Computed values

r²SCAN-D4//ωB97X-D3(BJ) run on homogeneous gas-phase silylation step SiH(CH3)3 + SiH4 → CH3Si(CH3)2SiH3 + H2 (remark: not checked against measurements) finished: ΔH_rxn at 298 K = 10.1 kJ mol⁻¹
r²SCAN+rVV10 on rescaled rev-vdW-DF2 geometries run on Sn-substituted Mo(111) (one host atom replaced in the top layer) (remark: the same calculation in rev-vdW-DF2 missed its lab check on pure metals) finished: impurity formation energy E_form for Sn in place of Mo, relative to the elemental solids α-Sn and Mo = -1.94 eV, energy change on moving the impurity to this site from an equivalent site 5.2 Å below the surface = -2.95 eV
PBEsol run on zinc-blende BP (space group F-43m), W on B's site, charge -1 (remark: from a small supercell, whose images affect the defect strongly) finished: isotropic on-site force constant of W = 31.9 eV/Å²
transition-state theory on rev-vdW-DF2//r²SCAN+rVV10 run on amorphous Al2O3 with 7.2 OH per nm², reaction O-H* + Mo(PhEt)2 → O-Mo(PhEt)(PhEt·H)* (Mo(PhEt)2 = bis(ethylbenzene)molybdenum) at a full inhibitor layer of (dimethylamino)trimethylsilane (bound by SiMe3(NMe2) + H* → SiC3H9* + C2H7N; 2.7 per nm²), less one molecule per cell,, 1.11 nm² cell, gas at 10 Pa (remark: not checked against measurements; crowded by its periodic images; one patch of a glass that a learned potential made; the slab has a lower form; with estimated vibrations) finished: Arrhenius activation energy for reaction from the adsorbed state (250 °C) = 1.62 eV, log10 k_fwd (k_fwd in s⁻¹, adsorbed reactant) at 250 °C = -3.3, log10 of the site-normalized forward reaction rate in s⁻¹ at 250 °C, treating the reaction as irreversible = -10.8
rev-vdW-DF2 run on (2,4-dimethylpentadienyl)(ethylcyclopentadienyl)ruthenium adsorbed on bare β-Mo2N(001), coverage 0.69 per nm², intact (remark: partly dissociated, with a bond stretched by over 18%; the surface is metastable, as it has a lower form) finished: shortest Ru(adsorbate)-Mo(surface) bond length = 2.79 angstrom
binary-encounter-Bethe (BEB) theory on Hartree-Fock orbitals with an ωB97M-V threshold run on gaseous GaF3(SMe2), name: (dimethyl sulfide)trifluorogallium (remark: not checked against measurements) finished: Maxwell-averaged electron ionisation rate coefficient ⟨σv⟩ at Te = 2 eV = 8.8e-17 m³/s, Maxwell-averaged electron ionisation rate coefficient ⟨σv⟩ at Te = 3 eV = 1e-15 m³/s, Maxwell-averaged electron ionisation rate coefficient ⟨σv⟩ at Te = 5 eV = 9.3e-15 m³/s, Maxwell-averaged electron ionisation rate coefficient ⟨σv⟩ at Te = 10 eV = 6.5e-14 m³/s
LDA run on a 3-layer stack of BN in Ab Ca Ac stacking, sites lettered from the bottom, anions in capitals (remark: not checked against measurements; the LDA lacks long-range dispersion) finished: interlayer binding energy per interface = 10.19 meV Å⁻²
transition-state theory on optB88-vdW//r²SCAN+rVV10 run on dimerized Si(100)-(2×1) slab bearing one NH2 per dimer along one side of the row and one H per dimer along the other, reaction Si-H* + SiMe3(NMe2) → Si-NMe2* + SiHMe3 (SiMe3(NMe2) = (dimethylamino)trimethylsilane), 1.18 nm² cell, gas at 10 Pa (remark: r2SCAN+rVV10 missed its lab check on sticking probabilities; a higher saddle may lie on the way; an unconfirmed saddle; from a constrained structure, not a true saddle; with estimated vibrations) finished: log10 k_fwd (k_fwd in s⁻¹, adsorbed reactant) at 250 °C = -5.3
PBEsol run on amorphous SiO2 surface with 4.1 OH groups per nm², band of the N-C stretch of CH2 bonded to C and N (mixed with the N-C stretch of CH3 bonded to N; skeletal bend at Hf bonded to three N and O; one mode per cell) at the reacting site before the step O-H* + O-Hf(NEtMe)3* → (O)2Hf(NEtMe)2* + HNEtMe (earlier: Hf(NEtMe)4 binds at O-H and loses NEtMe as HNEtMe), 1.5 nm² cell (remark: one small patch, and a learned potential made the glass) finished: d_avg of the bonds involved in the stretching mode = 1.455 angstrom
HSE06-D3(BJ)//r²SCAN+rVV10 run on pristine AlN(11-20), neutral C atom on N's site, 1.07 nm² cell (remark: its k-points omit Γ, so the gap may be too wide) finished: computed gap of the thin slab with its surface states (with C in the top atomic layer) = 2.74 eV, highest occupied level of the slab (with C in the top atomic layer, relative to vacuum) = -6.25 eV, lowest unoccupied level of the slab (with C in the top atomic layer, relative to vacuum) = -3.51 eV, computed gap of the thin slab with its surface states (with C in the second atomic layer) = 1.66 eV, highest occupied level of the slab (with C in the second atomic layer, relative to vacuum) = -6.26 eV, lowest unoccupied level of the slab (with C in the second atomic layer, relative to vacuum) = -4.60 eV
harmonic transition-state theory on r²SCAN+rVV10//rev-vdW-DF2 run on H-elimination step cyclo[CH(O)CH2CHCHCHCH]* → cyclo[CCHCH2CH(O)CHCH]* + H* on an Ru(10-15) slab (remark: the same calculation in rev-vdW-DF2 missed its lab check on barriers) finished: log10 of the rate constant of the forward reaction in s⁻¹ at 200 °C = 5.7, log10 of the rate constant of the forward reaction in s⁻¹ at 300 °C = 7.1, log10 of the rate constant of the forward reaction in s⁻¹ at 400 °C = 8.0, 300 °C reverse rate constant per site at unit coverages, log10(k/s⁻¹) = 5.6
ωB97X-D3(BJ) run on gaseous AsOF⁺, doublet, cation of: fluorooxoarsenic finished: Hirshfeld charge q(As) = 1.01 e, Hirshfeld charge q(O) = 0.04 e, Hirshfeld charge q(F) = -0.05 e, Hirshfeld spin population on the As atom = 0.03, Hirshfeld spin population on the O atom = 0.93, Hirshfeld spin population on the F atom = 0.04
r²SCAN+rVV10 run on OH-terminated wz-CoO(0001), 5.7 bridge-bonded OH per nm², a model for cobalt's native oxide, reaction Ru(tmm)(CO)3 → Ru(tmm)(CO)2* + CO (Ru(tmm)(CO)3 = tricarbonyl(trimethylenemethane)ruthenium) at a full inhibitor layer of acetic acid (bound by AcOH + OH* → C2H3O2* + H2O; 5.7 per nm²), less one molecule per cell,, 1.40 nm² cell finished: Bader charge on the reacting O atom in the transition state = -1.25 e, Bader charge on the reacting Ru atom in the transition state = 0.86 e, Bader charge on the reacting C atom in the transition state = 1.14 e
HSE06 (partly with r²SCAN force constants) + T-matrix and Boltzmann transport run on monoclinic O2Zr, Mg_{Zr}, charge -2, no free-carrier scattering, averaged over directions (remark: the same calculation in r2SCAN missed its lab check on dopants that give free carriers; the defect's scattering is probably a little low; the host's anharmonic force constants fit less well than usual) finished: κ_lat(300 K) at a defect concentration of 1×10¹⁷ cm⁻³ = 11.1 W m-1 K-1, phononic thermal conductivity at 300 K with 1 × 10¹⁸ defects per cubic centimeter = 11.1 W m-1 K-1, lattice thermal conductivity at 300 K for a defect concentration of 1 × 10¹⁹ cm⁻³ = 10.9 W m-1 K-1, lattice thermal conductivity at 300 K for a defect concentration of 1 × 10²⁰ cm⁻³ = 9.55 W m-1 K-1, kL (300 K, defect conc. 1e21 cm⁻³) = 5.57 W m-1 K-1
r2SCAN run on low-density non-crystalline InGaZnO4 (mass density 5.24 g/cm³), Zn atom (neighbours O at 1.86 and 1.97 Å; H at 1.57 Å; nearest metal Ga at 2.99 Å; 1.57 Å from the defect) at an O vacancy holding one H (charge -1; as H on metal; the missing O was bonded to 1 In and 2 Zn; nearest metals In at 1.7 Å, Zn at 1.8 Å, Zn at 1.9 Å, Zn at 2.5 Å and Zn at 3.2 Å) (remark: not checked against measurements; a learned potential made the glass; metals trap two of the electrons, and in HSE06 such forms are almost never as stable as charge +1; without the cell's charged background, about 0.2 eV higher per unit of positive charge; with the core hole its sign may differ) finished: initial-state ΔBE(Zn 1s) vs. the Zn mean in the defect-free film = 0.93 eV, initial-state zinc 1s core-electron binding energy minus that of the same atom without the defect = 0.73 eV
PBEsol ΔSCF on r²SCAN geometries run on amorphous HfO2 sandwiched between TiN(001) electrodes with 5.2 additional O atoms/nm², added O atom (bonded to 5 Ti at 2.07 to 2.26 Å; in the electrode's outer plane) at O on N's site (in the electrode's outer plane) in a stack (remark: atoms' shifts narrowly missed their lab check; one small model of the interface; the stack has a lower, rebuilt form; the oxide's binding energies are probably too high) finished: binding energy of the oxygen 1s core level from the Fermi energy, calibrated using one experimental line = 530.71 eV
harmonic transition-state theory on RPBE//rev-vdW-DF2 run on breakdown of CCHCHC(C)CC already adsorbed on iridium (211) into CCHCHC(C)C* and adsorbed C finished: log10 of the rate constant of the forward reaction in s⁻¹ at 200 °C = -6.8, log10 of the rate constant of the forward reaction in s⁻¹ at 300 °C = -3.3, log10 of the rate constant of the forward reaction in s⁻¹ at 400 °C = -0.9, 300 °C reverse rate constant per site at unit coverages, log10(k/s⁻¹) = -4.9
B2GP-PLYP-D3(BJ)//ωB97X-D3(BJ) run on the gas-phase dissociative electron attachment e⁻ + NbOBr2 → NbOBr + Br⁻ (remark: not checked against measurements) finished: thermodynamic threshold (T = 0 K) = 1.05 eV
ωB97M-V//r²SCAN+rVV10 run on α-AlF3(01-12) with one added AlF3 unit, ligand transfer F* + AlCl2(CH3) → Cl* + AlFCl(CH3), which hands Cl to the added Al atom (originally bonded to 5 F), 1.92 nm² cell (remark: r2SCAN+rVV10 missed its lab check on barriers; a higher saddle may lie on the way; a lower path may exist; the barrier may be largely the molecule's release from another site) finished: activation energy from the adsorbed state = 2.91 eV, energy of the transition state relative to the isolated reactants = 0.18 eV, barrier for the reverse step, starting from the adsorbed products = 1.74 eV, max_(i<j) (Ej − Ei) along the reaction path, including desorption = 3.00 eV
r2SCAN run on 2H-S2W, C_{S}, 2H polytype, at the measured lattice, charge 0, atom: W with 1 C at 2.02 Å and 5 S at 2.41 to 2.44 Å, 2.0 Å from the defect finished: net Bader charge on W in the ground state = 1.45 e, Bader charge difference Δq of W (defective minus pristine crystal) = 0.07 e
ωB97M-V//ωB97X-D3(BJ) run on gas-phase protolysis Ni(CH2CHCH2)Cp + HI → Ni(CH2CHCH2)I + CpH finished: κ_Eck at 100 °C for the highest-lying TS = 2, κ_Eck at 200 °C for the highest-lying TS = 1.5, κ_Eck at 300 °C for the highest-lying TS = 1.3, κ_Eck at 400 °C for the highest-lying TS = 1.2
PBEsol + Boltzmann transport with electron-phonon scattering run on Pt2Si (space group I4/mmm, No. 139) (remark: the same calculation in r2SCAN missed its lab check on Hall coefficients for a constant mean free path; so anisotropic that a polycrystal's value can lie far from the mean) finished: low-field ordinary Hall constant at 295 K for a field applied along the a direction (positive if hole-like) = -0.797 ×10⁻¹⁰ m³/C, ordinary Hall resistivity per unit field ρH/B at 295 K for weak B along c (negative for electron-like conduction) = 0.691 ×10⁻¹⁰ m³/C, direction-averaged ordinary low-field Hall coefficient RH at 295 K (negative for electrons) = -0.301 ×10⁻¹⁰ m³/C, phonon-limited μH at 295 K (from directional averages) = 7.3 cm² V⁻¹ s⁻¹
transition-state theory on CCSD(T)//ωB97M-V run on gas-phase reaction TiCl3(StBu) → TiCl3(SH) + Me2C=CH2 (remark: not checked against measurements; a lower saddle may have been missed) finished: log10 k∞ (s⁻¹) at 200 °C = -3.4, log10 k∞ (s⁻¹) at 300 °C = -0.4, log10 k∞ (s⁻¹) at 400 °C = 1.7
r²SCAN+rVV10 run on bare W(110), reaction Hf(NEtMe)4 → C12H31HfN4* + H* (by C-H scission; Hf(NEtMe)4 = tetrakis(ethylmethylamido)hafnium) at a full inhibitor layer of pyridine (bound by pyridine → C5H4N* + ½ H2; 4.7 per nm²), 1.48 nm² cell (remark: not checked against measurements; an unconfirmed saddle; the inhibitors move aside, over an unknown barrier) finished: apparent barrier (transition state vs. separated reactants) = 1.41 eV, activation barrier from the adsorbed state = 2.15 eV, ΔETS = ETS(with inhibitor) − ETS(without inhibitor), best site on each surface = 4.82 eV